{"formula": "formation of RuH2(PF3)3* and PF3* from RuH2(PF3)4* on ruthenium (0001) precovered with CO at an areal density of 5.7 × 10¹⁴ cm⁻²", "case": "1.59 nm² cell", "xc": "RPBE//rev-vdW-DF2", "remark": "this method puts whole depositions too far uphill; it may split as it lands", "reaction energy at infinite separation of the adsorbed species [eV]": -2.17}